First-principles data

ScAlO$_{3}$ (R3c); rSCAN (remark: doubtful: it includes the strain energy of another functional's geometry); formation energy -3.60 eV/atom
Ti$_{2}$N$_{2}$O (Cmc2$_{1}$); GGA-PBE; formation energy -1.85 eV/atom
C40 TaSi$_{2}$; GGA-PBEsol (remark: doubtful: it includes the strain energy of another functional's geometry); formation energy -0.57 eV/atom; vs observed: formation enthalpy = -27.7 kcal/mol (C40, 298 K)
InGa$_{5}$Te$_{6}$ (Cm), two-dimensional structure, 1 layer thick; PBE+D3(BJ); formation energy -0.22 eV/atom
In$_{5}$Ga$_{2}$AlSb$_{8}$ (Amm2); PET-OMat-S (machine-learned potential); formation energy -0.11 eV/atom
Na$_{6}$BiSbO$_{8}$ (P2); LAK (remark: doubtful: it includes the strain energy of another functional's geometry); formation energy -1.76 eV/atom
Ga$_{4}$Al$_{2}$As$_{3}$P$_{3}$ (P1); MACE-MPA-0 (machine-learned potential); formation energy -0.45 eV/atom
NbSSe (P6$_{3}$mc); PW91 (remark: doubtful: it includes the strain energy of another functional's geometry); formation energy -0.96 eV/atom
GeSiN$_{2}$O (Cc); GGA-PBE (remark: doubtful: it includes the strain energy of another functional's geometry); formation energy -1.00 eV/atom
W$_{3}$Pd$_{2}$GeSi$_{3}$ (Fmm2); TPSS (remark: doubtful: it includes the strain energy of another functional's geometry); formation energy 0.07 eV/atom
MgZnBr$_{4}$ (P2/m); PET-MAD-S 1.6+D3(BJ) (machine-learned potential); formation energy -1.54 eV/atom
Ni3IrGe2Si2 (I4mm); GGA-PBE; formation energy -0.34 eV/atom
Hf$_{2}$VSe$_{6}$, two-dimensional structure; GGA-PBE; formation energy -1.08 eV/atom
PdNiSi$_{2}$ (Pmmn); PET-OMat-S (machine-learned potential); formation energy -0.43 eV/atom
In4TeSeS2 (Cm); PET-MAD-S 1.6+D3(BJ) (machine-learned potential); formation energy -0.65 eV/atom
B19 MoIr (Pmma); GGA-PBEsol; formation energy -0.35 eV/atom
InGa2AsP2 (P4mm); PET-OMAD-S (machine-learned potential); formation energy -0.03 eV/atom
TeSe$_{11}$ (C2); r2SCAN+rVV10+SOC (remark: doubtful: it includes the strain energy of another functional's geometry); formation energy 0.00 eV/atom
alpha-Ga2O3 (R-3c); GGA-PBEsol; formation energy -1.93 eV/atom; vs observed: Ga2O3 (C2/m): formation enthalpy = -1080 kJ/mol (298 K)
CuPt-ordered InGaAs$_{2}$; PET-OMAD-S (machine-learned potential); formation energy -0.23 eV/atom
FeSi-type CoSi; WC (remark: doubtful: it includes the strain energy of another functional's geometry); formation energy -0.68 eV/atom; vs observed: formation enthalpy = -100.4 kJ/mol (298 K)
Hf$_{2}$Ta$_{2}$NbCN$_{4}$ (Cm); GGA-PBEsol; formation energy -1.37 eV/atom
TiVCN (P4/mmm); PET-MAD-S 1.6 (machine-learned potential); formation energy -1.24 eV/atom
NiAgIn (P3m1); LDA (remark: doubtful: it includes the strain energy of another functional's geometry); formation energy 0.03 eV/atom
GaAlO$_{3}$ (R32); AM05 (remark: doubtful: it includes the strain energy of another functional's geometry); formation energy -2.42 eV/atom
GaNbO$_{4}$ (C2/m); GGA-PBEsol; formation energy -2.45 eV/atom
WMo2S3Se3 (Cm); r2SCAN+rVV10 (remark: doubtful: it includes the strain energy of another functional's geometry); formation energy -0.85 eV/atom
Hg2AsI (R3m); r²SCAN (remark: doubtful: it includes the strain energy of another functional's geometry); formation energy -0.14 eV/atom
Mg$_{2}$AlIn$_{3}$S$_{8}$ (R$\bar{3}$m); GGA-PBE; formation energy -0.90 eV/atom
Cd$_{2}$MgZn$_{3}$O$_{6}$ (P1); MACE-MPA-0 (machine-learned potential); formation energy -1.60 eV/atom
Ge$_{2}$SnN$_{4}$ (R3m); r²SCAN (remark: doubtful: it includes the strain energy of another functional's geometry); formation energy 0.07 eV/atom
Ga4TeSe3 (P2/m); PBE+rVV10L (remark: doubtful: it includes the strain energy of another functional's geometry); formation energy -0.48 eV/atom